LiCaAg [Pnma] was studied in DFT (PBEsol), where its magnetic moment equals 0.00 Bohr magnetons per atom. Within r2SCAN+rVV10, SbBrF2 [Ama2] is found to have a magnetic moment of 0.00 Bohr magnetons per atom. Sn2TeCl2 [R-3m] was studied in r2SCAN+rVV10, where its magnetic moment equals 0.00 Bohr magnetons per atom. Within r2SCAN meta-GGA, Ca2PdPt2 [Immm] is found to have a magnetic moment of 0.00 Bohr magnetons per atom. Within HSE06 hybrid DFT, MgGa2N2 [R-3m] is found to have a magnetic moment of 0.00 Bohr magnetons per atom. HgH2PO4 [P21/c] was studied in HSE06+D3, where its magnetic moment equals 0.00 Bohr magnetons per atom. Within r2SCAN meta-GGA, AgZnScSe3 [R3m] is found to have a magnetic moment of 0.00 Bohr magnetons per atom. Zr5Si3O [P63/mcm] was studied in r2SCAN meta-GGA, where its magnetic moment equals 0.00 Bohr magnetons per atom. K2Ir4BP3 [P4mm] was studied in DFT (PBEsol), where its magnetic moment equals 0.00 Bohr magnetons per atom. SrTh2N2F4 [I4/mmm] was studied in r2SCAN+rVV10, where its magnetic moment equals 0.00 Bohr magnetons per atom. Within r2SCAN meta-GGA, ScSn4 [Cmmm] is found to have a magnetic moment of 0.00 Bohr magnetons per atom. Within r2SCAN+rVV10, BiThN [P4/nmm] is found to have a magnetic moment of 0.00 Bohr magnetons per atom. In10Pb3Te3 [P4/mmm] was studied in r2SCAN+rVV10, where its magnetic moment equals 0.00 Bohr magnetons per atom. Within r2SCAN meta-GGA, Cs3Tl5 [C2/c] is found to have a magnetic moment of 0.00 Bohr magnetons per atom. ordered In0.5Ga0.5S [I4/mcm] was studied in rev-vdW-DF2, where its magnetic moment equals 0.00 Bohr magnetons per atom. Sc2IrPd [Fm-3m] was studied in r2SCAN meta-GGA, where its magnetic moment equals 0.00 Bohr magnetons per atom. Within DFT (PBEsol), ScHg4H3 [P3m1] is found to have a magnetic moment of 0.00 Bohr magnetons per atom. Within r2SCAN meta-GGA, Y5GaAl2Si7 [P-6m2] is found to have a magnetic moment of 0.00 Bohr magnetons per atom. NaGaH4 [Cmcm] was studied in r2SCAN meta-GGA, where its magnetic moment equals 0.00 Bohr magnetons per atom. Within r2SCAN meta-GGA, TbPdP [P63/mmc] (remark: 4f moments left out) is found to have a magnetic moment of 0.00 Bohr magnetons per atom. Within r2SCAN+rVV10, CaPbS2 [R-3m] is found to have a magnetic moment of 0.00 Bohr magnetons per atom. Within r2SCAN meta-GGA, Li2MnWO6 [R3] is found to have a magnetic moment of 0.00 Bohr magnetons per atom. Zn2OF2 [C2/c] was studied in rev-vdW-DF2, where its magnetic moment equals 0.00 Bohr magnetons per atom. Within r2SCAN meta-GGA, SnP3 [R-3m] is found to have a magnetic moment of 0.00 Bohr magnetons per atom.